Calculated properties

At the r²SCAN+rVV10 level, CaGe₃S₄ in Pm (biaxially strained by +2.4% in the (010) plane, cell otherwise fixed) shows a strain energy E_s of 6.610 meV per atom and a mean in-plane normal stress in the tension-positive convention of 1.989 GPa.
At the r²SCAN+rVV10 level, Cu₂InCoSe₄ in I-42m shows an average volume per atom of 22.1 Å³ per atom.
At the hybrid DFT (HSE06) level, Mo₃Rh₂Ni in P-6m2 shows an E_f of 0.06 eV/atom.
At the hybrid DFT (HSE06) level, K2PbF6 in P-3m1 shows a calculated band gap E_g of 5.72 eV.
According to PET-OMat-S (machine-learned potential), CdHg₃H₄Br₄ in P1 (remark: doubtful: the cell and its end members may not have kept one structure) has an E_mix (ref. HgHBr and CdHBr, both P1) of -21.71 meV per atom.
According to rev-vdW-DF2, HfTiPd2W2 in Imm2 has an average volume per atom of 16.9 Å³ per atom.
According to PET-OMat-S (machine-learned potential), PdPt in R-3m has a frequency of the lowest Γ-point optical mode (negative values denote imaginary frequencies) of 49.34 cm^-1.
According to optB88-vdW, TiMoHfC₃ in P3m1 has an average DOS within approximately ±0.4 eV of the Fermi level of 0.373 states/eV per atom.